Calculated properties

A two-dimensional crystal of GeBiSbTe4 (+3% uniaxial strain along a shortest lattice vector) was studied in PBEsol (remark: doubtful), where its ionisation energy equals 4.66 eV.

Within PBE, a sheet of InSb3Se2Te4 (remark: doubtful) is found to have an ionisation energy of 4.94 eV.

A two-dimensional crystal of ordered Hf0.5Zr0.5O2 (+2% uniaxial strain in its plane, at right angles to a shortest lattice vector) was studied in PBE, where its ionisation energy equals 7.74 eV.

Within HSE06+D3(BJ), a sheet of LiCuBr2 (+1% uniaxial strain in its plane, at right angles to a shortest lattice vector, other dimensions held) (remark: doubtful: the reference from which the result counts may be unsound) is found to have an ionisation energy of 6.75 eV.